formula & space group & theory & result \\
\hline
FeNiP$_{6}$ & No. 12 & r2SCAN & solar absorptance of an opaque sample 54 %; luminous transmittance of a 10 nm thick film 22 %; hyperbolic window width 0.00 eV; average interband ε₂ between 800 and 2500 nm 4.4 \\
CaPd$_{3}$S$_{4}$ & No. 223 & r2SCAN & solar absorptance of an opaque sample 58 %; luminous transmittance of a 10 nm thick film 32 %; average interband ε₂ between 800 and 2500 nm 10 \\
AgBa$_{2}$N & No. 63 & r²SCAN+rVV10 & solar absorptance of an opaque sample 59 %; luminous transmittance of a 10 nm thick film 28 %; hyperbolic window width 0.00 eV; average interband ε₂ between 800 and 2500 nm 7.4 \\
EuH$_{6}$Mg$_{2}$ & No. 123 & r2SCAN & solar absorptance of an opaque sample 87 %; luminous transmittance of a 10 nm thick film 82 %; hyperbolic window width 0.00 eV; average interband ε₂ between 800 and 2500 nm 1.5 \\
NbCoGa & P-62m & r2SCAN & solar absorptance of an opaque sample 42 %; luminous transmittance of a 10 nm thick film 13 %; hyperbolic window width 0.00 eV; average interband ε₂ between 800 and 2500 nm 26 \\
CuNaS$_{2}$SeTi & No. 63 & r2SCAN & solar absorptance of an opaque sample 65 %; luminous transmittance of a 10 nm thick film 50 %; hyperbolic window width 0.00 eV; average interband ε₂ between 800 and 2500 nm 7.7 \\
As$_{2}$BaMg & No. 42 & r²SCAN+rVV10 & solar absorptance of an opaque sample 67 %; luminous transmittance of a 10 nm thick film 64 %; hyperbolic window width 0.00 eV; average interband ε₂ between 800 and 2500 nm 8.1 \\
Li2PuN2 & P-3m1 & r2SCAN & solar absorptance of an opaque sample 73 %; luminous transmittance of a 10 nm thick film 67 %; average interband ε₂ between 800 and 2500 nm 7.4 \\
Sb$_{4}$SeTe$_{2}$ & No. 166 & r²SCAN+rVV10 & solar absorptance of an opaque sample 38 %; luminous transmittance of a 10 nm thick film 8 %; hyperbolic window width 0.00 eV; average interband ε₂ between 800 and 2500 nm 24 \\
ClHIPa & No. 160 & r²SCAN+rVV10 & solar absorptance of an opaque sample 76 %; luminous transmittance of a 10 nm thick film 91 %; hyperbolic window width 0.17 eV; average interband ε₂ between 800 and 2500 nm 8.6 \\
Ru2I5Br & Amm2 & r²SCAN+rVV10 & solar absorptance of an opaque sample 69 %; luminous transmittance of a 10 nm thick film 45 %; hyperbolic window width 0.00 eV; average interband ε₂ between 800 and 2500 nm 2.4 \\
AsLuSe & No. 62 & r2SCAN & solar absorptance of an opaque sample 53 %; luminous transmittance of a 10 nm thick film 39 %; hyperbolic window width 0.00 eV; average interband ε₂ between 800 and 2500 nm 25 \\